Simulation summary

r2SCAN run on beta-Ga2O3, Ag_Ga center, charge +2, on the Ga site with 6 O at 1.94 to 2.07 Å, atom: Ga with 4 O at 1.83 to 1.89 Å, 3.4 Å from the defect finished: ground-state Bader charge of Ga = 1.92 e, defect-induced change in the Bader charge on gallium = 0.01 e